First-principles data

1. (110) facet of MgF$_{2}$, reaction Mg(PEt3)* + 2 F* → Mg vacancy + MgF2(PEt3)(g) at a top Mg atom (originally bonded to 5 F), 1.58 nm² cell: HSE06-D3(BJ)//r²SCAN+rVV10 (remark: not checked against measurements) E$_{des}$ of the etch product 6.45 eV